DFT results

[harmonic transition-state theory on r²SCAN+rVV10//rev-vdW-DF2] Mo(CH2CHCH2)4* + H* → Mo(CH2CHCH2)3* + CH3CHCH2* step on the (110) surface of Mo (remark: the same calculation in rev-vdW-DF2 missed its lab check on barriers; a lower path, on which other bonds change too, may exist; only an estimate, as no saddle converged; further bonds break past the saddle): log10(kf/s⁻¹) at 200 °C, per site at unit coverages = -4.3, log10(kf/s⁻¹) at 300 °C, per site at unit coverages = -1.0, log10(kf/s⁻¹) at 400 °C, per site at unit coverages = 1.3, log10 of the reverse rate constant in s⁻¹ at 300 °C, per site at unit coverages = -34.4
[harmonic transition-state theory on RPBE//rev-vdW-DF2] surface step TaF5* + SiH3* → TaF4* + SiH3F* on the silicon-terminated (10-12) face of TaSi2 (remark: the saddle is only one stage's, and another may be higher; DFT didn't follow the whole path): log10(kf/s⁻¹) at 200 °C, per site at unit coverages = 3.1, log10(kf/s⁻¹) at 300 °C, per site at unit coverages = 4.6, log10(kf/s⁻¹) at 400 °C, per site at unit coverages = 5.7, log10 of the reverse rate constant in s⁻¹ at 300 °C, per site at unit coverages = 3.4